Calculated properties

mBEEF run on TiPd (P4/mmm) finished: density of states within about 0.4 eV of the Fermi level = 1.170 states/eV per atom
HSE run on Mg6Hf2ZrIn3 (C2/m), at p = 4 GPa finished: density of states within about 0.4 eV of the Fermi level = 0.343 states/eV per atom
rVV10 run on HfV3S3Se5 (Pm), keeping the HfPt3S3Se5 lattice finished: density of states within about 0.4 eV of the Fermi level = 0.698 states/eV per atom, spin polarisation near the Fermi level = 73.96 %, largest spin moment on one atom = 1.315 μB
r²SCAN run on Ru2Rh4In5Ga (I4mm), under uniaxial strain of +3% in the [110] direction finished: density of states within about 0.4 eV of the Fermi level = 0.395 states/eV per atom, energy relative to the unstrained cell = 6.430 meV/atom, uniaxial stress, positive in tension = 4.134 GPa